First-principles data

Task: estimate the r²SCAN result for the neutral iodine vacancy (V_I) in Sr2H3I [P-3m1, trigonal] (24-atom supercell).
Answer: average nearest-neighbor outward relaxation at the defect site -0.009 angstrom and maximum host-atom displacement 0.019 angstrom

Q: What does r²SCAN give for a neutral Rh vacancy (next to 6 Al and 3 Th) in ThRhAl [P31m] (27-atom cell)?
A: The average nearest-neighbor outward relaxation at the defect site is -0.001 angstrom and the maximum host-atom displacement is 0.078 angstrom.

Task: estimate the GGA-PBE result for the neutral oxygen vacancy (V_O) in calcite-type GaBO3 (40-atom supercell).
Answer: average nearest-neighbor outward relaxation at the defect site -0.091 angstrom and maximum host-atom displacement 0.463 angstrom

Q: What does PBE+D3(BJ) give for a neutral S vacancy in Ga4Se3S [P3m1] (32-atom cell)?
A: The average nearest-neighbor outward relaxation at the defect site is -0.145 angstrom and the maximum host-atom displacement is 0.145 angstrom.

Q: What does r²SCAN give for the neutral niobium vacancy (V_Nb) (next to 2 C and 4 N) in NbTi2CN2 [Amm2, orthorhombic] (24-atom supercell)?
A: The average nearest-neighbor outward relaxation at the defect site is 0.043 angstrom and the maximum host-atom displacement is 0.152 angstrom.

Task: estimate the PBE+D3(BJ) result for neutral antisite rhenium on the molybdenum sublattice (Re_Mo) in ReMoS4 [Pmma, orthorhombic] (24-atom supercell).
Answer: average nearest-neighbor outward relaxation at the defect site -0.009 angstrom and maximum host-atom displacement 0.087 angstrom

Q: What does GGA-PBE give for the neutral titanium vacancy (V_Ti) (site 2 of 2) in ordered Hf0.5Ti0.5N [P2/m, monoclinic] (24-atom supercell)?
A: The average nearest-neighbor outward relaxation at the defect site is 0.091 angstrom and the maximum host-atom displacement is 0.122 angstrom.

Task: estimate the GGA-PBEsol result for the neutral silicon vacancy (V_Si) (site 1 of 2) in ZnMgSi2N4 [Pc, monoclinic] (32-atom supercell).
Answer: average nearest-neighbor outward relaxation at the defect site 0.251 angstrom and maximum host-atom displacement 0.290 angstrom

Q: What does GGA-PBEsol give for neutral antisite iron on the copper sublattice (Fe_Cu) in Mn2FeCuO6 [R3, rhombohedral] (40-atom supercell)?
A: The average nearest-neighbor outward relaxation at the defect site is -0.066 angstrom and the maximum host-atom displacement is 0.069 angstrom.

Task: estimate the GGA-PBEsol result for neutral antisite cobalt on the ruthenium sublattice (Co_Ru) in Co3RuSi4 [R3, rhombohedral] (32-atom supercell).
Answer: average nearest-neighbor outward relaxation at the defect site -0.045 angstrom and maximum host-atom displacement 0.075 angstrom

Q: What does PBE+D3(BJ) give for the neutral aluminum vacancy (V_Al) (site 3 of 8) in ordered AlSe0.625S0.375 [P3m1, trigonal] (48-atom supercell)?
A: The average nearest-neighbor outward relaxation at the defect site is -0.684 angstrom and the maximum host-atom displacement is 1.211 angstrom.

Task: estimate the GGA-PBE result for neutral antisite germanium on the silicon sublattice (Ge_Si) (site 4 of 7) in ordered Ge0.3Si0.7 [Cm, monoclinic] (30-atom supercell).
Answer: average nearest-neighbor outward relaxation at the defect site 0.044 angstrom and maximum host-atom displacement 0.044 angstrom

Q: What does GGA-PBE give for the neutral oxygen vacancy (V_O) (4-fold site) in ordered Sn0.5Si0.5O2 [Cmmm, orthorhombic] (24-atom supercell)?
A: The average nearest-neighbor outward relaxation at the defect site is -0.222 angstrom and the maximum host-atom displacement is 0.838 angstrom.

Task: estimate the GGA-PBE result for a neutral O vacancy (site 2 of 4) in Zr2GeSiO8 [Cmm2] (24-atom cell).
Answer: average nearest-neighbor outward relaxation at the defect site -0.046 angstrom and maximum host-atom displacement 0.373 angstrom

Q: What does GGA-PBEsol give for the neutral tantalum vacancy (V_Ta) in NbTaK2O6 [Fm-3m, cubic] (40-atom supercell)?
A: The average nearest-neighbor outward relaxation at the defect site is 0.116 angstrom and the maximum host-atom displacement is 0.123 angstrom.

Task: estimate the r²SCAN result for a neutral Ga vacancy (11-fold site) in Pt2Ga3 [P-3m1] (30-atom cell).
Answer: average nearest-neighbor outward relaxation at the defect site -0.075 angstrom and maximum host-atom displacement 0.247 angstrom